Simulation summary

tetragonal Al1 Ba3 F1 O4 (I4/mcm, tetragonal), at the lattice parameters of Sr3AlO4F | HSE06+BSE | binding energy of the first direct exciton: 0.633 eV | 589 nm refractive index with excitonic contributions included: 2.008
trigonal Ba2 Ca1 Sb2 (P-3m1, trigonal), at the lattice parameters of Ba2SrSb2 | r2SCAN | arithmetic mean of the Voigt and Reuss shear moduli: 6.46 GPa | E_VRH: 17.84 GPa | C11: 35.74 GPa | C12: 26.36 GPa | C13: 14.00 GPa
cubic Al4 Cr3 Mn4 Mo4 W1 (P-43m, cubic) | PBEsol | density of electronic states g(E) within roughly 0.4 eV on either side of the Fermi level: 0.810 states/eV per atom | spin polarization near the Fermi level: -43.12 % | largest single-site spin moment (m_max): 1.299 Bohr magnetons
tetragonal Ag2 Au5 V1 (I4/mmm, tetragonal) | SevenNet-0 (machine-learned potential) | incompressibility: 118 GPa
tetragonal BaGe2 (barium digermanide) (I4/mmm, tetragonal) | MACE-MPA-0 (machine-learned potential) | incompressibility: 47 GPa
tetragonal LiYO2 | MACE-MPA-0 (machine-learned potential) | arithmetic mean of the Voigt and Reuss shear moduli: 24.02 GPa | E_VRH: 65.81 GPa | C11: 172.1 GPa | C12: 171.7 GPa | C13: 69.64 GPa | C33: 56.69 GPa
tetragonal CrO (chromium(II) oxide) (P4_2/mmc, tetragonal), biaxially strained by -1.6% in the (001) plane | r2SCAN | mean atomic volume: 11.4 Å^3/atom
trigonal F6 Ni1 Pb2 (P-3m1, trigonal) | PBEsol | lowest q = 0 optical phonon frequency ν_opt (minus sign if imaginary): -125.2 1/cm
Sr2ZnGeN (P21/m) | HSE06 | Debye temperature from elastic constants: 293.8 K
trigonal Ca1 Cl6 Na1 Sb1 (P312, trigonal) | BLYP | formation energy from the elements: -1.89 eV atom⁻¹
ScNiC2 (Amm2) | r2SCAN | formation energy from the elements: -0.46 eV atom⁻¹
tetragonal Ca1 Hf1 Nb2 O8 (I-4m2, tetragonal) | PBEsol | strong optical absorption onset E_onset at 10 μm⁻¹: 4.367 eV | reflectivity at 589 nm: 15.32 % | optical constant n at 589 nm: 2.286 | extinction coefficient at 589 nm: 0.000 | optical constant n at 193 nm: 2.469 | extinction coefficient at 193 nm: 1.383